HSE06+D3 gives Ba12Ga3O5 (space group Ia-3d) an enthalpy of formation of -1.42 eV/atom. DFT-r2SCAN gives copper(II) metavanadate (CuV2O6) (space group P-1) (gap: HSE06, wavelength: 193, thickness: 500) a computed Kane energy at the minimum direct band gap of 0.05 eV. Boltzmann equation in r2SCAN, with Al's mass set to 69.7 predicts that Al2Si2O7 (space group P21/c) (temperature: 300, grain: 20, mass of: Al, mass: 69.7) has a directionally averaged κ_L at room temperature from the r2SCAN phonon BTE with one element's mass altered of 16.34 W/(m K), a largest principal value of the r2SCAN BTE lattice thermal conductivity tensor at room temperature with the mass of one element artificially altered of 18.97 W/(m K), a lattice thermal conductivity along the least conductive direction at room temperature (BTE, r2SCAN, one element's atomic mass modified) of 14.17 W/(m K), a ratio of κ_ph along the most conductive direction to that along the least conductive at room temperature with one element assigned a different mass (Boltzmann transport, r²SCAN meta-GGA) of 1.34, a direction-averaged κ_L at room temperature without isotope scattering (r2SCAN phonon BTE, modified atomic mass for one element) of 16.35 W/(m K) and a r²SCAN BTE mode-averaged phonon linewidth normalized by frequency at room temperature with mass substitution on one element of 1.12 %. r2SCAN+rVV10 predicts that La4Bi3Te (space group I4/mmm) has an enthalpy of formation of -1.47 eV/atom. DFT-r2SCAN gives alpha'-Sr2SiO4 (space group Pnma) a magnetization M of 0.00 Bohr magnetons per atom. DFT-HSE06 gives Tl3Ga5Te8 (space group P422) a computed smallest direct gap of 0.92 eV. Boltzmann equation in r2SCAN predicts that Ca2AsI (space group R-3m) has a r2SCAN BTE coherent share of κ_lat at room temperature of 3.35 %, a ratio of maximum to minimum directional lattice thermal conductivity at room temperature from the Boltzmann transport equation with the r2SCAN functional of 1.97, a minimum over directions of the lattice thermal conductivity κ_l at room temperature from r2SCAN Boltzmann transport of 1.30 W/(m K), a mean relative phonon linewidth at room temperature (BTE, r2SCAN) of 2.14 % and a r2SCAN BTE lattice thermal conductivity at room temperature, averaged over x, y and z of 2.15 W/(m K). DFT-r2SCAN gives Ca4Al2Si2O11 (space group C2) an optical dielectric constant calculated with r2SCAN of 3.21. r2SCAN, of the electrons alone, at long wavelengths gives calcium pyrotantalate (Ca2Ta2O7) (space group C2/m) a refractive index anisotropy (Δn) of 0.087 and an index of refraction (n) of 1.790. DFT-HSE06 predicts that orthorhombic calcium bismuth tantalate has a magnetization M of 0.00 Bohr magnetons per atom. DFT-r2SCAN gives ZnSO3 (space group Pnma) a volumetric mass density of 4.44 g/cc, a formation energy ΔE_cp relative to the most competing phases of 146 meV atom⁻¹ and a cohesive energy of the solid of 3.95 eV/atom. DFT-r2SCAN gives the (001) surface of ScHfTi2Sb2 (space group I4mm) a surface energy σ of 1.14 J/m^2.